DFT results

With rev-vdW-DF2, we obtain for dissociation of adsorbed HF into adsorbed F and H on Si-terminated ZrSi2(021), lattice axes ordered c < a < b a r(F···H) of the scissile bond in the transition structure of 1.12 Å, an abs(ν_imag) at the TS, rigid slab of 433 cm^-1, a net Bader charge on the adsorbate in the activated complex of -0.35 e and a ΔE_ZPE‡ for the forward reaction of -0.08 eV.